TaMoSe4, Se-site Cl (Cl_Se) (next to 3 Ta) in a sheet, 1 in 24 / SG4 (remark: doubtful: it includes the strain energy of another functional's geometry) / energy of substitution -0.58 eV
AgZn4In (space group F-43m, #216), Zn-site Ga (Ga_Zn), 1 in 16 / hybrid DFT (HSE06) (remark: doubtful: it includes the strain energy of another functional's geometry) / energy of substitution 0.21 eV
Ga4Al3Sb7 (space group P1, #1), Al-site Zn (Zn_Al) (site 1 of 2), 1 in 6 / r²SCAN+rVV10 (remark: doubtful) / energy of substitution 0.53 eV
Hf3ZrN2 (space group P-3m1), O substituting for N (next to 6 Hf), 1 in 12 / r²SCAN+rVV10 / energy of substitution -1.43 eV